Formula	Space group	Functional	Formation energy from the elements [eV atom⁻¹]
PbTaO4	P63/mmc	r2SCAN+rVV10	-2.05
LiLuBeAs2	P3m1	r2SCAN meta-GGA	-0.94
CrVO5	Pnma	r2SCAN+rVV10	-2.18
LiMnGaF7	C2	r2SCAN+U	-2.91
Mn3TeCl4	R-3m	r2SCAN+U+rVV10	-1.31
Sr4CdO5	I4/m	r2SCANh	-2.61
shandite-type Rh3Pb2S2	-	r2SCAN meta-GGA	-0.46
Li2ReO3	C2/m	r2SCAN meta-GGA	-1.95